1. YLiOSe [P3m1]: DFT (PBE) elastic constant C13 19.45 GPa, elastic constant C33 205.8 GPa, elastic constant C44 7.02 GPa, Poisson's ratio (Hill average) 0.383
2. Pt2Ge [P63/mmc], at 6 GPa: revPBE density of states within about 0.2 eV of the Fermi level 0.596 states/eV per atom